{"compound": "a CuInP2S6-type monolayer of CuAlP2S6", "system": "in a form with the mobile ion in the middle plane, moved towards the other metal, on the polar form's lattice", "method": "r2SCAN+rVV10", "remark": "not checked against measurements", "E_rel (reference: polar phase) [meV per 10-atom cell]": 167.53}
{"compound": "monolayer AgLaP2S6 in the CuInP2S6 structure", "system": "undisplaced configuration, polar-phase lattice constants", "method": "DFT-PBEsol", "remark": "not checked against measurements", "E_rel (reference: polar phase) [meV per 10-atom cell]": 190.22}
{"compound": "monolayer AgSbP2Se6 in the CuInP2S6 structure", "system": "antipolar form, alternate rows of cells reversed, at the polar phase's lattice", "method": "DFT (LDA)", "remark": "not checked against measurements", "E_rel (reference: polar phase) [meV per 10-atom cell]": 42.2}
{"compound": "monolayer CuYP2Se6 in the CuInP2S6 structure", "system": "zero-polarization structure, full cell relaxation", "method": "r2SCAN+rVV10", "remark": "not checked against measurements", "E_rel (reference: polar phase) [meV per 10-atom cell]": 61.62}